Task: estimate the PBE+D3(BJ) result for trigonal HfZr3Se8 (#164).
Answer: Voigt–Reuss–Hill shear modulus 26.97 GPa, Young's modulus (Voigt–Reuss–Hill average) 64.62 GPa, c11 115.4 GPa, c12 23.03 GPa, c13 8.25 GPa and c33 46.45 GPa

Q: What does PET-MAD-S 1.6 (machine-learned potential) give for orthorhombic Pd4ZnAl (#31)?
A: The Voigt–Reuss–Hill shear modulus is 56.00 GPa and the Young's modulus (Voigt–Reuss–Hill average) is 149.6 GPa.